Simulation summary

La5Pb3P [P63/mcm, No. 193]
functional: r2SCAN meta-GGA
volume per atom: 32.9 Å³ per atom

NaHgAuS2 [Pccm]
functional: r2SCAN+rVV10
volume per atom: 23.3 Å³ per atom

BaNiNpO6 [C2, No. 5]
functional: r2SCAN+U
volume per atom: 15.6 Å³ per atom

NbV2Se2S4 [P3m1]
functional: r2SCAN+rVV10
volume per atom: 19.9 Å³ per atom